When P substituting for O (3-fold site) in a sheet of PdSeO3 (1 in 18) is calculated with r2SCAN meta-GGA (remark: doubtful), the CBM depth below vacuum is 4.33 eV. We ran BEEF-vdW on the (100) surface plane of Cd$_2$Hg$_2$MgS$_5$ (space group Imm2, orthorhombic) (8.2 Å thick film) and found that its CBM depth below vacuum is 4.78 eV. We ran HISS+SOC on the (110) surface plane of La$_2$Ni$_2$O$_5$ (space group P4$_2$/m, tetragonal) (9.3 Å thick film) and found that its CBM depth below vacuum is 1.58 eV. When germanium incorporated on the tin sublattice in a sheet of O$_4$PtSn (25% Ge doping) is calculated with DFT-LDA, the CBM depth below vacuum is 5.80 eV.